[TASK] As on Ga's site with added H near the interface of Al2O3 on As-terminated In0.5Ga0.5As(001), 8.3 Å into the In0.5Ga0.5As from interface 1, the upper As-terminated (001) face of In0.5Ga0.5As against Al2O3 (remark: one site in one model; shallow levels aren't counted; the passivant doesn't stay bonded at the defect): stable charge with the Fermi level at the VBM of In0.5Ga0.5As = 1 e, stable charge with the Fermi level at the CBM of In0.5Ga0.5As = -1 e